cubic aluminum nitride [#216] (+1.6% equibiaxial strain in (001), other strain components zero) was studied in MEAM (force field), where its energy relative to the unstrained cell equals 7.949 meV/atom and its mean in-plane stress, positive in tension equals 7.356 GPa.